{"formula": "α-cristobalite SiO2(101) with 4.9 NH2 per nm²", "case": "etch step (*O)SiF3 + HF(g) + H2O(g) → *OH + H2O(g) + SiF4(g) (HF breaking the last Si-O back bond, with H2O as the proton's relay; once the site has reacted with 2 HF), 1.63 nm² cell", "xc": "HSE06-D3(BJ)//r²SCAN+rVV10 with a CCSD(T) cluster correction", "remark": "not checked against measurements; a proton is already shared or passed in the adsorbed state; the surface is metastable, as it has a lower form", "energy change on co-adsorbing the two unreacted molecules (negative means bound) [eV]": -1.04}
{"formula": "F diffusion from a deeper to a shallower site at Si/Ti-terminated TiSi(210)", "case": "axes b < c < a, 1.0 F atoms/nm², from its most stable site 2.15 to 4.3 Å deep to that up to 2.15 Å deep", "xc": "BEEF-vdW on rescaled rev-vdW-DF2 geometries", "remark": "not checked against measurements; the saddle leads to a state with a displaced host atom; not the effective barrier, as the route passes a lower minimum that would trap the atom", "ETS − EIS without zero-point energy [eV]": 0.62}
{"formula": "non-crystalline In–Ga–Zn oxide with [In]:[Ga]:[Zn] = 2:1:2", "case": "Zn atom (bonded to 4 O; 3.76 Å from the defect) at an O vacancy holding one H (charge +1; as H on metal; the missing O was bonded to 1 In and 3 Zn; nearest metals Zn at 1.9 Å, Zn at 2.3 Å, Zn at 2.5 Å, In at 2.8 Å and Zn at 3.8 Å)", "xc": "r2SCAN", "remark": "such values missed their lab check; a learned potential made the glass; the sign means little, as η is near 1", "nuclear quadrupole coupling constant C_Q of ⁶⁷Zn [MHz]": 21.5, "electric field gradient asymmetry parameter": 0.91}
{"formula": "zincite (zinc oxide)", "case": "Ir on the Zn site (IrZn), total spin moment of 0 μB in the +3 charge state and 1 μB in the +2 charge state", "xc": "HSE06", "remark": "from an extrapolated curve; such barriers missed their lab check, and real ones can be far lower", "electron capture barrier Eb (classical, CCD, initial charge state q = +3) [eV]": 0.08}
{"formula": "HZO", "sg": "Pc, monoclinic", "case": "Ga-La pair (GaHf–LaZr), ferroelectric orthorhombic phase with alternating (001) planes of Hf and Zr, q = -2", "xc": "r2SCAN", "remark": "such values missed their lab check, which had only other elements", "initial-state chemical shift of the zirconium 3d binding energy for one atom 4.7 Å from the centre of the defect, referenced to the perfect lattice [eV]": -0.46}
{"formula": "orthorhombic antimony trisulfide", "case": "vanadium on the Sb site, substitutional on Wyckoff site 4c, surrounded by 5 sulfur atoms at a mean 2.70 Å, atoms taken from and returned to the pure elements", "xc": "r²SCAN+rVV10 with HSE06 band edges", "remark": "not checked against measurements", "formation energy with the Fermi level at midgap [eV]": -1.46, "energetically most favorable charge state, Fermi level halfway between VBM and CBM [e]": 0.00}
{"formula": "O interstitial near the amorphous HfO2/monolayer MoS2 interface", "case": "0.1 Å into the monolayer MoS2 from interface 2, bonded to 3 Hf at charge +2, bonded to 3 Hf at charge -2", "xc": "HISS", "remark": "one site in one model; includes a wider rearrangement of the stack; the defect moves or rebonds away from this site; its depth differs with its charge; the same calculation in HSE06 missed its lab check", "effective U for charge state 0 [eV]": 2.79, "effective U for charge state -1 [eV]": -1.66}
{"formula": "borophosphosilicate glass (BPSG) with 3 B and 2 P atoms per 14 Si atoms (Si28B6P4O75 cell)", "case": "reaction Si-O + HCl → Si-Cl + H-O of one molecule with one Si-O bond, single reaction site picked for a low TS: breaking bond 1.62 Å, first shell of attacked Si 4 O, first shell of leaving O 2 Si, angle at leaving atom 137°", "xc": "transition-state theory on r²SCAN+rVV10", "remark": "not checked against measurements; the glass is a bond-switching model; rough, as the saddle's unstable mode wasn't resolved; a higher saddle may lie on the way; no tunnelling or back reaction", "log₁₀ A (pre-exponential factor A in s⁻¹, with zero-point correction, 900 °C)": 11.8}
{"formula": "initially bare a-Al2O3 after replacement of 5.4 O/nm² with Cl (2 Cl per O replaced)", "case": "1.11 nm² surface cell", "xc": "r²SCAN+rVV10", "remark": "a rebuilt layer, which a real surface needn't reach; one patch of a glass that a learned potential made", "LUMO energy of the top half of the slab with respect to the vacuum level [eV]": -3.26}
{"formula": "Ru2Al3", "sg": "I4/mmm", "case": "Pd on Al's site, the lowest of the inequivalent sites", "xc": "PBEsol on r²SCAN geometries", "remark": "not checked against measurements", "heat of solution of palladium (references: bulk Pd and bulk Al) [eV]": 1.53}
{"formula": "amorphous InGaZnO4 generated with a cooling rate of 3 K/ps", "case": "In atom (bonded to 6 O at 2.07 to 2.27 Å), melt-quench model no. 6, without defects", "xc": "LAK on r²SCAN geometries", "remark": "such values missed their lab check, which had only other elements; a learned potential made the glass; the sign means little, as η is near 1", "quadrupole coupling constant C_Q of ¹¹⁵In [MHz]": 94}
{"formula": "Ir(111), with a quarter layer of O in fcc hollows (2×2)", "case": "Br atom (bonded to Ti, and to Ir of the surface; one of 3 alike) of intact adsorbed TiBr4, coverage 0.98 per nm²", "xc": "PBEsol ΔSCF on r²SCAN+rVV10 geometries", "remark": "its lab check passed, but had no case like this; at best metastable, as a reacted form is lower; a bond of the surface opens", "Br 3d5/2 BE (vs. EF, one-point calibration to experiment) [eV]": 68.60}